{"compound": "*CH3C(C)CH3 → *CH3C(C)CH2 + *H over Ru(10-15)", "method": "optB88-vdW//rev-vdW-DF2", "remark": "not checked against measurements", "Δ_rE for separately adsorbed species [eV]": -0.68}
{"compound": "β-Si3N4(0001) with 6.0 NH2 and 6.0 NH per nm²", "system": "Ta atom (in C8H24N4Ta; bonded to 4 N, and to N of the surface) of the adsorbed product of the step N-H* + Ta(NMe2)5 → N-Ta(NMe2)4* + HNMe2, coverage 0.67 per nm²", "method": "r2SCAN ΔSCF on r2SCAN+rVV10 geometries", "remark": "not checked against measurements; the product may have lower forms; less sure for a transition metal in a compound", "core-level Ta 4f7/2 binding-energy shift (relative to Ta bonded to 5 N in gaseous Ta(NMe2)5) [eV]": -0.82, "initial-state part of the Ta 4f7/2 shift (relative to Ta bonded to 5 N in gaseous Ta(NMe2)5) [eV]": -0.05, "final-state (screening) part of the Ta 4f7/2 shift (relative to Ta bonded to 5 N in gaseous Ta(NMe2)5) [eV]": -0.77}
{"compound": "α-quartz SiO2(0001) with a silanol number of 9.7 OH/nm² (all geminal)", "system": "etch step (*O)2Si(OH)2 + HCOOH(g) → (*O)Si(OCHO)(OH)2 + *OH (HCOOH breaking the Si-O back bond), cell area 1.44 nm²", "method": "transition-state theory on rev-vdW-DF2//r2SCAN+rVV10", "remark": "r2SCAN+rVV10 missed its lab check on barriers", "log10 reaction rate (s⁻¹ per free site, from gas, 1 Torr, 25 °C)": -28.2, "log10 reaction rate (s⁻¹ per free site, from gas, 1 Torr, 250 °C)": -16.1, "log10 reaction rate (s⁻¹ per free site, from gas, 1 Torr, 600 °C)": -9.5, "log10 of the rate constant in s⁻¹ for reaction from the adsorbed state at 25 °C": -25.5, "log10 of the rate constant in s⁻¹ for reaction from the adsorbed state at 250 °C": -9.7, "log10 of the rate constant in s⁻¹ for reaction from the adsorbed state at 600 °C": -1.3}
{"compound": "aqueous half-reaction [VOF4(H2O)]⁻ + e⁻ ⇌ [VOF4]²⁻ + H2O", "method": "PBE0-D3(BJ)/SMD//B3LYP-D4 with no outer waters and a literature proton hydration energy", "remark": "the same calculation in ωB97M-V/SMD missed its lab check; the method's mean absolute error on like measurements is 0.38 V", "standard reduction potential vs. SHE [V]": 0.53}
{"compound": "W(110) (clean surface)", "system": "dimethylbis(methylcyclopentadienyl)hafnium adsorbed on a full inhibitor layer of aniline (bound by aniline → C6H6N* + ½ H2; 2.0 per nm²), less one molecule per cell,, A = 1.48 nm², P = 10 Pa", "method": "transition-state theory on r2SCAN+rVV10", "remark": "not checked against measurements; with estimated vibrations", "log10 θ_mol,eq (fractional, non-reactive) at 250 °C": -0.2}
{"compound": "InGaZnO4", "space_group": "P2/m", "system": "S on O's site, with its cations ordered, on the O site with 2 Ga + 2 Zn neighbours at a mean 1.99 Å, net spin 1 μB at charge +3 and 0 μB at charge +2, in a metastable form at charge +3", "method": "DD-r2SCAN", "remark": "one charge is never the lowest (negative U); an unsure charge correction; such values missed their lab check", "emission FWHM at 0 K for electron capture in charge state +3 [eV]": 0.43}
{"compound": "decomposition of HfHN* to HfN* and H* on the Hf/N-terminated (100) surface of HfN", "method": "rev-vdW-DF2", "remark": "the program warned about an electronic state", "TS Hf···H distance (bond cleavage) [Å]": 3.50, "rigid-slab imaginary frequency at the first-order saddle point, given as a positive number [1/cm]": 238, "transition-state net Bader charge of the adsorbate [e]": -0.97, "ZPE correction to the forward barrier [eV]": -0.05}
{"compound": "PhEt adsorbed on Mo(321)", "system": "PhEt: ethylbenzene", "method": "optB88-vdW//rev-vdW-DF2", "remark": "the same calculation in rev-vdW-DF2 missed its lab check on binding energies", "harmonic free energy of adsorption at 10 Pa and 200 °C [eV]": -1.09, "harmonic free energy of adsorption at 10 Pa and 300 °C [eV]": -0.80, "harmonic free energy of adsorption at 10 Pa and 400 °C [eV]": -0.51}